Calculated properties

At the hybrid DFT (HSE06) level, F on C's site in 3C-SiC (F-43m) (charge +2, 1 unpaired electron) (remark: from a small supercell, whose images affect the defect strongly; rough, as an atom is too loosely held to be harmonic) shows an on-site force constant of F (softest direction) of 2.0 eV/Å², an on-site force constant of F (intermediate direction) of 2.0 eV/Å² and an on-site force constant of F (stiffest direction) of 5.6 eV/Å².